{"formula": "Ga1 La1 Te2", "sg": "No. 11", "xc": "r²SCAN+rVV10", "shear modulus [GPa]": 33, "E [GPa]": 81}